Sr4Mn3ReSi4 (space group I-42m) | PBEsol (remark: doubtful: the cell and its end members may not have kept one structure) | mixing energy relative to SrMnSi and SrReSi in the P4/nmm structure -7.263 meV per atom